bare Al(111), surface Al atom (bonded to 7 Al, and to C of the adsorbate; 0.2 Å above the adsorbate-free surface's top heavy atom) beside the adsorbed product of the step OMe* → H2C=O* + H* (earlier: OMe is adsorbed alone), coverage 0.91 per nm²
functional: r²SCAN on r²SCAN+rVV10 geometries
remark: the product may have lower forms
Bader charge of Al (ground state): 0.95 e
Bader charge of Al (with the core hole, counting its charge): -0.33 e

pristine AlN (10-10) facet, surface Al atom (bonded to 3 N, and to Cl of the adsorbate; 0.1 Å below the adsorbate-free surface's top heavy atom; one of 3 alike) beside reacted Si2Cl6 (split into Cl4Si2 (on Al and N) and 2 × Cl (on Al)), adsorbate coverage of 1.08 per nm²
functional: r²SCAN on r²SCAN+rVV10 geometries
remark: other products may be lower
Bader charge of Al (ground state): 2.38 e
Bader charge of Al (with the core hole, counting its charge): 2.60 e
range of the initial-state Al 2p3/2 shifts over the like atoms (highest less lowest): 0.56 eV